{"compound": "Ga4Se3S", "space_group": "P3m1", "system": "(0001) biaxial strain, ε = -1%", "method": "PBE+D3(BJ)", "electron effective mass [m_0]": 0.14}
{"compound": "Y2ScInN4", "space_group": "R3m", "method": "DFT (PBEsol)", "electron effective mass [m_0]": 0.36}
{"compound": "BST50 (BaSrTi2O6)", "space_group": "I4mm", "system": "under uniaxial strain of -1% in the [100] direction", "method": "DFT (PBEsol)", "electron effective mass [m_0]": 0.57}
{"compound": "MoSSe", "system": "nanosheet", "method": "vdW-DF-cx", "electron effective mass [m_0]": 0.55}